formula, symmetry, case, functional, remark, result
amorphous 5:1:3 indium-gallium-zinc oxide, -, "Zn atom (bonded to 4 O at 1.93 to 2.06 Å), defect-free, melt-quenched sample 3", LAK on r2SCAN geometries, such values missed their lab check; a learned potential made the glass, ⁶⁷Zn quadrupole coupling C_Q (eQV_zz/h) 10.2 MHz
amorphous Si3N4 with 4.3 NH2 and 4.3 NH per nm², -, "inhibitor layer of trichloro(propyl)silane (bound by Si(nPr)Cl3 + H* → SiC3H7Cl2* + HCl), 1.16 nm² cell", ωB97M-V//r2SCAN+rVV10, r2SCAN+rVV10 missed its lab check on layers' densities and losses; one patch of a glass that a learned potential made; sensitive to the site; the slab has a lower form, "saturated surface coverage, with filling stopped when sites run out or the energy gain per further molecule is more than 0.8 eV below that of the first 2.6 molecules per nm²"
Rh/Rh(211), -, surface cell area 1.07 nm², rev-vdW-DF2, lies above a mixture of thinner and denser layers in rev-vdW-DF2, "work function Φ at 13.1 nm⁻² 5.08 eV; Δq_Bader per adsorbate (mean, negative for electron gain) at 13.1 nm⁻² -0.03 e; work function Φ at 15.0 nm⁻² 5.08 eV; Δq_Bader per adsorbate (mean, negative for electron gain) at 15.0 nm⁻² -0.03 e"
amorphous 1:3:6 indium-gallium-zinc oxide, -, "Zn atom (bonded to 3 O; to 4 O without the defect; 2.35 Å from the defect) at an O vacancy holding one H (charge +1; as H on metal; the missing O was bonded to 1 Ga and 2 Zn; nearest metals Ga at 1.8 Å, Zn at 1.9 Å, Zn at 2.3 Å, Zn at 2.6 Å and Ga at 3.3 Å)", r2SCAN, "not checked against measurements; a learned potential made the glass; without the cell's charged background, about 0.2 eV higher per unit of positive charge; with the core hole its sign may differ", "Zn 1s BE shift (initial state only) vs. mean Zn BE of the defect-free film 1.08 eV; ΔEB(Zn 1s, initial state) with respect to the same site in the defect-free cell 1.17 eV"
the gas-phase reaction Al(CH3)ClI → AlI + CH3Cl, -, -, r2SCAN+rVV10//PBE0-D3(BJ), the same calculation in ωB97M-V missed its lab check on main-group barriers, ΔH‡_298 (single step) 405.2 kJ mol⁻¹
180° DW on (10-10) in wurtzite-type ZnO, -, zigzag IDB*, PBEsol, not checked against measurements, domain-wall energy 161.4 mJ/m²; polarization change across the domain wall 170.6 μC/cm²
electron-induced dipolar dissociation of gaseous TiH3Cl into Cl⁻ and rearranged TiH3⁺, -, -, B2GP-PLYP-D3(BJ)//ωB97X-D3(BJ), not checked against measurements, 0 K thermochemical limit for the reaction 7.99 eV
clean W(110), -, "HfCl4 adsorbed on a full inhibitor layer of 2,2,6,6-tetramethyl-3,5-heptanedione (enol) (bound by Hthd → C11H19O2* + ½ H2; 1.3 per nm²), 1.48 nm² supercell", transition-state theory on optB88-vdW//r2SCAN+rVV10, not checked against measurements; it binds more strongly between the inhibitors; rates may be too high at low temperature; with estimated vibrations, molecular desorption activation energy from the local Arrhenius slope at 250 °C 0.55 eV; log10(k_des/s⁻¹) for molecular desorption at 150 °C 9.8; log10(k_des/s⁻¹) for molecular desorption at 250 °C 11.1; log10(k_des/s⁻¹) for molecular desorption at 350 °C 12.0
gas-phase dissociative ionization e⁻ + Hmmp → CH3OCHC(CH3)2OH⁺ + H + 2 e⁻, -, parent molecule: 1-methoxy-2-methyl-2-propanol, CCSD(T)//ωB97X-D3(BJ), -, 0 K thermochemical limit for the reaction 10.43 eV
relaxed-Si0.5Ge0.5(001)/SiO2 heterostructure, -, Si atom (bonded to 3 Si at 2.39 to 2.43 Å and 1 Ge at 2.42 Å; 2.3 Å into the Si0.5Ge0.5 from the interface) in a stack, HSE06 ΔSCF, atoms' shifts narrowly missed their lab check; one small model of the interface; the alloy is an ordered stand-in; the frozen core made Si's shifts 12% too large in test molecules, ΔBE(Si 2p) vs. the Si0.5Ge0.5 interior mean -0.06 eV
MgIn, No. 123, -, r2SCAN with spin–orbit coupling, not checked against measurements, "square of the intraband plasma energy along the a axis 94.5 eV²; (ħω_p,c)² 81.8 eV²"
molybdenite (MoS2), No. 194, "C_S-C_S pair, 2H polytype, at the measured lattice, charge 0, atom: Mo with 2 C at 2.02 to 2.03 Å and 4 S at 2.40 Å, 2.0 Å from the defect", r2SCAN, -, net Bader charge on Mo in the ground state 1.39 e; defect-induced change in the Bader charge on molybdenum 0.13 e
gas-phase electron-impact dissociative ionization e + SiF2(OH)2 → SiF2(OH)⁺ + OH + 2e, -, -, CCSD(T)//ωB97X-D3(BJ), not checked against measurements, 0 K thermochemical limit for the reaction 14.18 eV
CH2CCH2 adsorbate on Ir(111), -, -, detailed balance with unit sticking on r2SCAN+rVV10//rev-vdW-DF2, the same calculation in rev-vdW-DF2 missed its lab check on binding energies, base-10 logarithm of the desorption rate constant in s⁻¹ at 200 °C -13.5; base-10 logarithm of the desorption rate constant in s⁻¹ at 300 °C -8.1; base-10 logarithm of the desorption rate constant in s⁻¹ at 400 °C -4.3
SiHI2 adsorbate on (021)-oriented C49 TiSi2 terminated by its Si plane (lattice constants a < c < b), -, -, rev-vdW-DF2, "this method missed its lab check; the surface itself rearranges; some starts fell apart, so it may be short-lived", "E_form (ref. HI(g), SiH4(g), H2(g)) -2.74 eV"
clean Ru(0001), -, "reaction HfCp(NMe2)3 → Hf(C5H5)(NMe2)2* + NMe2* (HfCp(NMe2)3 = (cyclopentadienyl)tris(dimethylamido)hafnium) at a full inhibitor layer of diethyl sulfide (bound by Et2S → C2H5S* + C2H5*; 2.5 per nm²), 1.57 nm² supercell", optB88-vdW//r2SCAN+rVV10, "not checked against measurements; the inhibitors move aside, over an unknown barrier", "reaction energy to the adsorbed products, relative to the separated reactants 1.18 eV"
"InGaZnO4 (amorphous, quench rate = 270 K/ps)", -, "O atom (bonded to 3 Ga and 1 Zn; to 3 Ga without the defect; 2.63 Å from the defect) at interstitial H (charge -1; as H on metal; nearest metals Ga at 1.7 Å, In at 2.3 Å, Ga at 2.5 Å, Ga at 2.6 Å and Zn at 3.1 Å)", r2SCAN, "not checked against measurements; a learned potential made the glass; usually not the lowest form at this charge; without the cell's charged background, about 0.2 eV higher per unit of positive charge; with the core hole its sign may differ", "O 1s BE shift (initial state only) vs. mean O BE of the defect-free film -0.55 eV; ΔEB(O 1s, initial state) with respect to the same site in the defect-free cell -0.27 eV"
"dried amorphous SiO2, with strained, exposed Si and 1.4 free OH per nm²", -, "reaction O-H* + SiMe3(NMe2) → O-SiMe3* + HNMe2 (first ligand exchange), 1.45 nm² surface cell", r2SCAN+rVV10, one patch of a glass that a learned potential made, "Bader net atomic charge on the reacting O atom, transition state -1.61 e; Bader net atomic charge on the reacting H atom, transition state 0.47 e; Bader net atomic charge on the reacting Si atom, transition state 2.98 e; Bader net atomic charge on the reacting N atom, transition state -1.32 e"
gaseous TiF⁻, -, "triplet, anion of: titanium monofluoride", PBE0-D3(BJ)//ωB97X-D3(BJ), "the singlet is spin-contaminated, so the true gap is probably about twice this", Eel(S = 0) − Eel(S = 1) 0.39 eV
12-formula-unit anatase TiO2 cell containing 1 Ba_Ti and 1 oxygen vacancy (V_O), -, "lowest-energy configuration found, zero stress, space group P1", r2SCAN+rVV10, not checked against measurements; the anatase cell is partly reconstructed, CN_eff(Ba) 5.8; maximum atomic displacement of Ba relative to its ideal position 0.63 angstrom; maximum atomic displacement of O relative to its ideal position 1.14 angstrom
AlI adsorbate on the NiAl(110) slab with mixed Al–Ni termination and a pre-existing Cl adlayer of 7.5 atoms/nm², -, surface cell area 0.94 nm², r2SCAN+rVV10//rev-vdW-DF2, the same calculation in rev-vdW-DF2 missed its lab check on clean surfaces, E_ads (negative if bound) -3.50 eV; adsorption energy penalty vs. the clean surface (positive = weaker binding) -0.55 eV
"C/Ru2Al3(110), Os2Al3-type substrate, one adsorbed C atom per cell", -, surface cell area 155 Å², PBEsol + Boltzmann transport, the same calculation in r2SCAN missed its lab check on pure metals, "diffuse scattering fraction 1 - p (0 for specular scattering) 0.492; ⟨Δρ·d⟩ per surface, average over current directions, thick film 24.35 μΩ cm nm; resistivity size-effect coefficient per surface, Δρ × t, thick-film limit, transport along [1-10] 19.51 μΩ cm nm; resistivity size-effect coefficient per surface, Δρ × t, thick-film limit, transport along [001] 29.22 μΩ cm nm; cross section for diffuse scattering per defect 15.5 Å²; added resistivity × thickness versus the clean surface, scaled to one defect per nm² 7.67 μΩ cm nm"
SiH3Br bound to the Si-terminated (210) face of TiSi (unit cell with b < c < a), -, -, r2SCAN+rVV10//rev-vdW-DF2, the same calculation in rev-vdW-DF2 missed its lab check on binding energies, harmonic Gibbs free energy of adsorption at 10 Pa and 200 °C -0.38 eV; harmonic Gibbs free energy of adsorption at 10 Pa and 300 °C -0.12 eV; harmonic Gibbs free energy of adsorption at 10 Pa and 400 °C 0.14 eV
bare Pt(111), -, "one impact of a neutral 6.8 eV Xe atom, incident at 45° from the normal, on a line that passes 0.92 Å from Pt at the top and 1.05 Å from Pt at the top, slab at 0 K", r2SCAN molecular dynamics, "one trajectory, not a mean", "kinetic energy of the atoms remaining in or on the target in the last MD frame (375 fs) 1.49 eV; potential-energy increase ΔEp in the final frame, at 375 fs 1.32 eV; final energy loss to the surrounding solid through damping after 375 fs 0.61 eV"
gas-phase dissociation MgCl(NHtBu)⁻ → MgCl + NHtBu⁻, -, -, ωB97M-V//ωB97X-D3(BJ), not checked against measurements, fragmentation energy at 0 K 3.15 eV
"free-standing α-Al2O3(0001) thin film (corundum, R-3c, 8 cation layers)", -, "indexed in a 4.8 × 4.8 × 13.0 Å basis, double-sided HCl adsorption, 1 per side per 20 Å² cell", r2SCAN+rVV10, not checked against measurements; sensitive to the arrangement of H; the k-mesh can miss a band edge, E_vac − E_VBM averaged over both surfaces 8.77 eV; electron affinity referenced to the mean vacuum level of the two surfaces 2.70 eV; calculated band gap (counting any surface states) 6.08 eV
"substrate-free HfO2 film 2 cation layers thick, cut parallel to the (001) plane of the antipolar Pbca crystal", -, "pristine surface, indexed using lattice parameters 10.0, 5.2 and 5.0 Å", r2SCAN+rVV10, "not checked against measurements; the film left that phase as it relaxed, and what it became depends on the search", "⟨q_Bader⟩ of cations in cation layer 1 (surface layer = 1, average of both faces) 2.58 e"
thermal NbSi2 ALD on Si-terminated NbSi2(10-12) with Nb(N(CH3)2)5 as the niobium precursor and Si3H8 as the subsequent co-reactant, -, "doses: 10 Pa for 2 s then 100 Pa for 10 s, with 5 s purges", a mean-field microkinetic model on rev-vdW-DF2 (worse than guessing on published processes), "this model missed its lab check; growth from the precursor alone may be false; the model has no sink for the precursor's carbon, so any that stays limits growth; saturation is unsure, as dense layers rebuild the surface; no growth of NbSi2, with solid SiC favoured; that may be false, as this functional puts deposition too far uphill", net growth per cycle (GPC) of Nb at 200 °C 0.00 atoms/nm²; net growth per cycle (GPC) of Si at 200 °C 0.00 atoms/nm²
β-Ga2O3, -, "O_i-O_i pair, charge 0, on the O site with 3 Ga at 1.84 to 1.94 Å, atom: O with 1 O at 1.47 Å and 3 Ga at 1.93 to 2.24 Å, bonded to the defect's own O", r2SCAN, -, net Bader charge on O in the ground state -0.76 e; defect-induced change in the Bader charge on oxygen 0.54 e
wurtzite AlN with Lu on 33.3% of the cation sites, -, "(0001) film at -1% biaxial strain, one quasi-random Al32Lu16N48 cell", r2SCAN+rVV10, -, "unit-cell volume per cation site 24.04 Å^3; c/a 1.576; mean dimensionless internal parameter, u 0.3874; average in-plane normal stress, (σ1 + σ2)/2, tension positive -2.8 GPa"
3C-SiC, -, point defect Ir_C, r2SCAN with HSE06 band edges + a hydrogenic model with r2SCAN's band mass, "spin-orbit coupling matters here, and is left out; less sure for a partly filled d or f shell", (+1/0) thermodynamic transition level above the valence band edge 2.19 eV; (+1/0) thermodynamic transition level below the conduction band edge 0.04 eV
"Ga-substituted Si3Ge (P-4m2, 4.17% of the Si sublattice, dopant concentration 1.5×10²¹ cm⁻³)", -, "ordered alloy, periodic array of neutral dopants, site beside 2 Si and 2 Ge, at the undoped r2SCAN lattice, site symmetry mm2, no spin-orbit coupling", HSE06 on r2SCAN geometries, "not checked against measurements; another form is close in energy, and other methods may prefer it", depth of EF below the valence-band edge for rigid undoped-host bands with the same hole count 0.423 eV; DOS(EF) of the pristine host under equivalent rigid-band hole doping 5.9e+21 per eV per cm³